Computed values

DFT (PBEsol) gives a neutral yttrium vacancy defect (Vac<sub>Y</sub>) (site 3 of 4) in monoclinic Ga<sub>3</sub>Y<sub>5</sub> [C2/m] (32-atom simulation cell, Y-rich chemical potentials) a formation energy of 2.90 eV.

DFT (PBEsol) predicts that MoPt3Pd3 [P63/m] has a V/N of 14.8 Å³/atom.

DFT (PBEsol) gives fluorine on the nitrogen site (F<sub>N</sub>) (next to 2 Nb, 1 Ti and 3 W) in orthorhombic W<sub>2</sub>NbTiN<sub>4</sub> [Amm2] (1-in-12 replacement) (remark: doubtful: the cell isn't fully relaxed) a DOS within ~0.4 eV of E<sub>F</sub> of 0.283 states/eV per atom.

vdW-DF-cx predicts that the (110) surface of Sc5PtAu4 [P4/mmm] (9.4 Å film) (remark: doubtful: it includes the strain energy of another functional's geometry) has a surface formation energy of 1.62 J/m².

HLE16 predicts that the tetragonal In<sub>2</sub>SbBi (110) surface [I-42d] (7.0 Å thick film) has an electron affinity (EA) of 4.55 eV.

PET-OMat-S (machine-learned potential) predicts that tetragonal FeMnBaAs<sub>2</sub> [I-4m2] (remark: doubtful: it relaxed to a cell whose proportions differ from the given one's by over 8%) has a V/N of 20.9 Å³/atom.

DFT (PBEsol) gives a neutral H vacancy in CsH [P63/mmc] (36-atom cell) a net magnetic moment of the simulation cell (spin only) of 1 Bohr magnetons and a maximum local spin moment of 0.021 Bohr magnetons.

DFT (PBEsol) predicts that Zn substituting for In in InAl3PAs3 [Pmm2] (1 in 4) has a computed largest eigenvalue gap in the neighborhood of the Fermi level of 1.061 eV and a computed HOMO-LUMO energy gap ΔE<sub>HL</sub> of 0.000 eV.

PET-MAD-S 1.6 (machine-learned potential) predicts that MgY2 [P4/mmm] has a V/N of 29.8 Å³/atom.

DFT (LDA) gives a neutral indium vacancy defect (Vac<sub>In</sub>) in hexagonal InTi<sub>5</sub> [P-62m] (supercell of 36 atoms) a DOS within ~0.4 eV of E<sub>F</sub> of 1.347 states/eV per atom.

GW (G0W0@r²SCAN) gives Mo substituting for Re in Li5ReN4 [Pmmn] (1 in 4) a computed largest eigenvalue gap in the neighborhood of the Fermi level of 3.153 eV and a computed HOMO-LUMO energy gap ΔE<sub>HL</sub> of 1.300 eV.

DFT (r2SCAN) predicts that the rhombohedral Cu<sub>3</sub>Sr (11-20) surface [R-3m] (4.2 Å thick film) has a surface formation energy of 1.01 J/m².